[DFT (LDA)] 1T-VS2 (space group P-3m1, no. 164), under 3 GPa pressure: density of states within about 0.2 eV of the Fermi level = 0.656 states/eV per atom, mean Fermi velocity = 3.582 10⁵ m/s
[WC] Hf6CoTe2 (space group P-62m, no. 189): density of states within about 0.2 eV of the Fermi level = 0.558 states/eV per atom
[DFT (r2SCAN)] ZrTi2N3 (space group I4/mmm), -2.25% uniaxial strain along [110]: density of states within about 0.2 eV of the Fermi level = 0.373 states/eV per atom, uniaxial stress, positive in tension = -12.96 GPa
[r2SCAN+rVV10] Ta6InBi (space group Pm-3): density of states within about 0.2 eV of the Fermi level = 1.103 states/eV per atom
[LDA (VWN)] RhCu5 (space group P4/mmm, no. 123): density of states within about 0.2 eV of the Fermi level = 0.683 states/eV per atom
[DFT (r2SCAN)] La2PdCuO6 (space group R-3), +3% biaxial strain in the (0001) plane: density of states within about 0.2 eV of the Fermi level = 0.454 states/eV per atom, energy relative to the unstrained cell = 18.32 meV/atom, mean in-plane stress, positive in tension = 8.051 GPa
[rVV10] PdCu4Ag (space group F-43m, no. 216): density of states within about 0.2 eV of the Fermi level = 0.399 states/eV per atom
[LDA (VWN)] Re6CoNi (space group P-6m2, no. 187), constrained to the Cu6CoNi lattice: density of states within about 0.2 eV of the Fermi level = 0.701 states/eV per atom